[LAK on r2SCAN geometries] a-InGaZnO4 obtained at a quenching rate of 3 K ps⁻¹, In atom (bonded to 6 O; 3.51 Å from the defect) at an O vacancy holding one H (charge -1; as H on metal; the missing O was bonded to 2 Ga and 2 Zn; nearest metals Zn at 1.3 Å, Zn at 1.6 Å, Ga at 2.3 Å, In at 2.8 Å and Ga at 3.2 Å) (remark: such values missed their lab check, which had only other elements; a learned potential made the glass; it may ionize in a larger cell; metals trap two of the electrons, and in HSE06 such forms are almost never as stable as charge +1): quadrupole coupling C_Q of ¹¹⁵In = -223 MHz